Simulation summary

Compound; Space group; Case; Method; Result
La3FeO6; Cmc21; at 600 K; r²SCAN+U; "wavenumber below which vibrational modes carry 50% of the heat current 46 cm-1; wavenumber below which vibrational modes carry 90% of the heat current 148 cm-1"
TiInAu₃Te₄; P4̄3m, #215; -; r²SCAN; "NLO coefficient d_powder 122 pm/V; maximum SHG coefficient d for parallel pump and harmonic polarizations 167 pm/V; n 3.569; Miller δ 0.076 pm/V"